DFT results

r2SCAN gives Ag substituting for Co in L12 TaCo3 (space group Pm-3m) (1 in 24) an a-axis length of 3.622 Å, an average nearest-neighbor distance at the 12-coordinate dopant site of 2.623 Å and a per-atom volume change ΔV/V0 of 1.805 %.

r2SCAN predicts that a neutral oxygen monovacancy (V(O)) (4-fold site) in KBO2 (space group R-3c) (48-atom host supercell) has a calculated largest Eg near the Fermi energy of 3.900 eV and a calculated energy gap between occupied and unoccupied states of 3.900 eV.